DFT results

crystal; symmetry; case; functional; result
tetragonal Tl₄UO₅ (thallium uranium oxide); #87; N-for-O substitution; the study of a defect (r2SCAN, against HSE06's band edges); mid-gap defect formation energy in the most favourable chemical-potential limit 2.92 eV
monoclinic GaAlS₃ (gallium aluminum sulfide); #9; P-for-S substitution; the study of a defect (r2SCAN, against HSE06's band edges); mid-gap defect formation energy in the most favourable chemical-potential limit 0.81 eV
rhombohedral Cs₃As₂Cl₉; #160; S-for-Cl substitution; the study of a defect (r2SCAN+rVV10, against HSE06's band edges); mid-gap defect formation energy in the most favourable chemical-potential limit 0.16 eV
rhombohedral LuCu₃S₃ (lutetium copper sulfide); #148; H interstitial; the study of a defect (r2SCAN, against HSE06's band edges); mid-gap defect formation energy in the most favourable chemical-potential limit 2.19 eV
PbGeS3; P21/c; P on S's site; the study of a defect (r2SCAN+rVV10, against HSE06's band edges, with one trapped carrier's self-interaction removed); mid-gap defect formation energy in the most favourable chemical-potential limit 0.64 eV
calcite-type gallium borate; -; Si-for-Ga substitution; the study of a defect (r2SCAN, against HSE06's band edges, with one trapped carrier's self-interaction removed); mid-gap defect formation energy in the most favourable chemical-potential limit 0.67 eV
wurtzite CuI; P63mc; Te on I's site; the study of a defect (r2SCAN+rVV10, against HSE06's band edges); mid-gap defect formation energy in the most favourable chemical-potential limit -0.06 eV
orthorhombic rubidium germanium iodide (RbGeI₃); #33; H interstitial; the study of a defect (r2SCAN+rVV10, against HSE06's band edges, with one trapped carrier's self-interaction removed); mid-gap defect formation energy in the most favourable chemical-potential limit 1.38 eV
orthorhombic Li₂Mg₂AlP₃ (lithium magnesium aluminum phosphide); #44; H interstitial; the study of a defect (r2SCAN, against HSE06's band edges); "mid-gap defect formation energy in the most favourable chemical-potential limit 1.46 eV; ΔE_form(H_i, q = +1) at the VBM 0.36 eV"
triclinic BPSe₂S₂; #1; Be-for-B substitution; the study of a defect (r2SCAN+rVV10, against HSE06's band edges, with one trapped carrier's self-interaction removed); mid-gap defect formation energy in the most favourable chemical-potential limit 0.32 eV
orthorhombic K₂ZnTe₂ (potassium zinc telluride); #72; Sb-for-Te substitution; the study of a defect (r2SCAN+rVV10, against HSE06's band edges); mid-gap defect formation energy in the most favourable chemical-potential limit 0.74 eV
trigonal ZnBeS₂ (zinc beryllium sulfide); #156; P-for-S substitution; the study of a defect (r2SCAN, against HSE06's band edges, with one trapped carrier's self-interaction removed); mid-gap defect formation energy in the most favourable chemical-potential limit 0.26 eV
tetragonal LuAgTe₂ (lutetium silver telluride); #113; H interstitial; the study of a defect (r2SCAN+rVV10, against HSE06's band edges); "mid-gap defect formation energy in the most favourable chemical-potential limit 1.97 eV; ΔE_form(H_i, q = +1, E_F = E_VBM) for a H₂ gas reservoir 1.46 eV"
tetragonal CdBrCl; #87; H interstitial; the study of a defect (r2SCAN+rVV10, against HSE06's band edges); mid-gap defect formation energy in the most favourable chemical-potential limit 1.26 eV
cubic Ba₂RhTaO₆ (barium rhodium tantalum oxide); #225; K-for-Ba substitution; the study of a defect (r2SCAN, against HSE06's band edges, with one trapped carrier's self-interaction removed); "mid-gap defect formation energy in the most favourable chemical-potential limit -0.09 eV; acceptor-related emission peak energy 2.10 eV; classical energy barrier to non-radiative capture at the defect 1.97 eV"
trigonal LuGeSbO₆; #149; H interstitial; the study of a defect (r2SCAN, against HSE06's band edges); "mid-gap defect formation energy in the most favourable chemical-potential limit 0.08 eV; ΔE_form(H_i, q = +1, E_F = E_VBM) for a H₂ gas reservoir -2.58 eV"
rhombohedral lead titanate (PbTiO₃); #160; Al-for-Ti substitution; the study of a defect (r2SCAN, against HSE06's band edges, with one trapped carrier's self-interaction removed); mid-gap defect formation energy in the most favourable chemical-potential limit -0.03 eV
orthorhombic copper zinc silicon selenide (Cu₂ZnSiSe₄); #62; As-for-Se substitution; the study of a defect (r2SCAN+rVV10, against HSE06's band edges); mid-gap defect formation energy in the most favourable chemical-potential limit 0.39 eV
orthorhombic Ba₂Si₅N₈; #31; H interstitial; the study of a defect (r2SCAN, against HSE06's band edges); "mid-gap defect formation energy in the most favourable chemical-potential limit 1.63 eV; ΔE_form(H_i, q = +1) at the VBM -0.43 eV"
rhombohedral LaNaPo₂; #166; H interstitial; the study of a defect (r2SCAN+rVV10, against HSE06's band edges); mid-gap defect formation energy in the most favourable chemical-potential limit 1.37 eV
Ba2P2Se6; P21/c; interstitial H; the study of a defect (r2SCAN+rVV10, against HSE06's band edges); mid-gap defect formation energy in the most favourable chemical-potential limit 1.86 eV
tetragonal K₄InCl₅ (potassium indium chloride); #87; H interstitial; the study of a defect (r2SCAN+rVV10, against HSE06's band edges); mid-gap defect formation energy in the most favourable chemical-potential limit 1.68 eV